When InAl₄SbAs₄ [#160] ((11-20)-plane biaxial strain: -1%) is calculated with HSE06, the strain perpendicular to the (11-20) plane is 0.635 %.
When Sn₂GeSi [#156] ((11-20)-plane biaxial strain: +0.75%) is calculated with r2SCAN, the strain perpendicular to the (11-20) plane is -0.584 %.
When AgAlS2 [P3m1] (+1.5% biaxial strain in the (11-20) plane) is calculated with PBEsol, the strain perpendicular to the (11-20) plane is -1.119 %.
When hexagonal diamond Si ((11-20)-plane biaxial strain: -2%) is calculated with HSE06, the strain perpendicular to the (11-20) plane is 1.024 %.